clean Ru(0001), Si atom (in C2H6ClSi; bonded to 2 C and Cl, and to 2 Ru of the surface) of reacted SiMe2Cl2 (split into C2H6ClSi (on Ru) and Cl (on Ru)), coverage 0.99 per nm² / PBEsol ΔSCF on r2SCAN+rVV10 geometries (remark: its lab check passed, but had no case like this; other products may be lower) / core-level Si 2p3/2 binding energy (from the Fermi level, calibrated to one measured line) 100.19 eV
an O vacancy near the interface of amorphous ZrO2 on amorphous Al2O3, 0.1 Å into the amorphous Al2O3 from interface 1, at a site bonded to 1 Al + 2 Zr / HSE06 (remark: one site in one model; a metastable level; the glass itself may hold the carrier; a nearby site is lower; a lower state of another sort isn't counted; this method missed its lab check) / vertical level above valence band of amorphous ZrO2 (charge 0 to -1) 5.12 eV / relaxation energy after the vertical transition (charge 0 to -1) 0.73 eV / vertical level above valence band of amorphous ZrO2 (charge -1 to 0) 3.40 eV / relaxation energy after the vertical transition (charge -1 to 0) 0.98 eV / mass-weighted displacement ΔQ between the charge states (0/-1) 3.1 amu^½ Å
the Σ9 (5 5 11)/(1 1 13)[1-10] asymmetric tilt grain boundary in fcc Cu / RPBE (remark: the same calculation in r2SCAN missed its lab check; may depend on the cell's size) / grain boundary energy 0.554 J/m²
a-In–Ga–Zn–O with cation ratio In:Ga:Zn = 5:1:3, Zn atom (bonded to 4 O at 1.98 to 2.04 Å), defect-free, quenched sample 3 / LAK on r2SCAN geometries (remark: such values missed their lab check; a learned potential made the glass) / quadrupole coupling C_Q of ⁶⁷Zn 25.2 MHz